Q: What does r2SCAN+rVV10 give for an N atom (in C4H13N2Si; bonded to 2 C and Si) of the adsorbed product of the step O-H* + SiH(NMe2)3 → O-SiH(NMe2)2* + HNMe2 on hydroxylated (-111) surface of monoclinic ZrO2 with 4.5 bridging OH groups per nm² (coverage 0.75 per nm²) (remark: the product may have lower forms)?
A: The interatomic distance between bonded N and C atoms is 1.45 Å, the interatomic distance between bonded N and Si atoms is 1.71 Å and the height h above the top non-H atom of the adsorbate-free slab is 2.6 Å.

Q: What does r2SCAN+rVV10 give for an N atom (in C4H12N2Sn; bonded to 2 C and Sn) of reacted Sn(NMe2)4 (split into C4H12N2Sn (on Al and N), C2H6N (on Al and N) and C2H6N (on Al)) on bare AlN(10-10) (coverage 0.59 per nm²) (remark: other products may be lower)?
A: The interatomic distance between bonded N and C atoms is 1.44 Å, the interatomic distance between bonded N and Sn atoms is 2.08 Å and the height h above the top non-H atom of the adsorbate-free slab is 3.6 Å.

Task: estimate the r2SCAN+rVV10 result for an N atom (in a molecule with no bond to the surface; bonded to 2 C and Hf; one of 4 alike) of intact adsorbed Hf(NEt2)4 on SiO2(101) (α-cristobalite, OSiMe3: 2.4 nm⁻², OH: 2.4 nm⁻²) (coverage 0.61 per nm²) (remark: one of several forms of this termination).
Answer: interatomic distance between bonded N and C atoms 1.46 Å, interatomic distance between bonded N and Hf atoms 2.04 Å and height h above the top non-H atom of the adsorbate-free slab 1.2 Å